Compound; Symmetry; Case; Theory; Remark; Principal ¹¹B hyperfine value (smallest in size) [MHz]; Principal ¹¹B hyperfine value (middle in size) [MHz]; Principal ¹¹B hyperfine value (largest in size) [MHz]; Core-polarization part of the isotropic ¹¹B hyperfine coupling [MHz]
zinc-blende SiGe; F-43m; B on Si's site next to interstitial F, an ordered alloy, charge -1, spin 1/2, about C3v symmetry, nucleus: B with 1 F at 1.43 Å and 3 Ge at 2.14 Å, part of the defect, 3.63 Å from the atom with the most spin; HSE06; "this charge is never the stable one; probably depends on the cell's size; in a test radical the isotropic part was over 25% off the all-electron value"; 0.88; 0.88; 3.47; -0.99
h-BN; P6₃/mmc; pair made of O substituting for N and O substituting for N (O_N–O_N), at the measured lattice, charge -1, spin 1/2, about C1 symmetry, nucleus: B with 3 N at 1.44 to 1.48 Å, 3.47 Å from the atom with the most spin; HSE06; in a test radical the isotropic part was over 25% off the all-electron value; 0.72; 1.99; 7.99; -3.74
3C-SiC; F4̄3m; pair made of B substituting for C and B substituting for Si (B_C–B_Si), 3C polytype, charge -1, spin 1/2, about C3v symmetry, nucleus: B with 3 Si at 1.93 Å and 1 B at 2.06 Å, part of the defect and with the most spin; HSE06; in a test radical the isotropic part was over 25% off the all-electron value; 28.4; 28.4; 104; -30.6